Calculated properties

## GaN (gallium mononitride), Fe-P pair (Fe_Ga–P_N), charge -1, spin 2, about Cs symmetry, nucleus: P with 3 Ga at 2.20 Å and 1 Fe at 2.25 Å, part of the defect, 2.25 Å from the atom with the most spin
PBEsol on HSE06 geometries results
Voronoi spin population of the atom: 0.100 electrons

## fully strained Al0.25Ga0.75N on (0001) GaN, interstitial H (charge -1; 0.3 Å into the Al0.25Ga0.75N from the interface at the N face (000-1) of GaN; nearest its centre are H at 0.0 Å, Al at 1.8 Å and Ga at 1.8 Å) in a stack
PBEsol on HSE06 geometries results
remark: atoms' shifts narrowly missed their lab check; one small model of the interface; the alloy is an ordered stand-in
defect-induced initial-state Al 2p core-level shift for one atom 1.8 Å from the defect center: -0.52 eV
initial-state contribution to the defect-induced Ga 2p binding-energy shift ΔEB, averaged over 2 atoms at a distance of 1.8 Å from the defect center: -0.66 eV
initial-state contribution to the defect-induced Ga 2p binding-energy shift ΔEB, averaged over 2 atoms at a distance of 2.6 Å from the defect center: -0.32 eV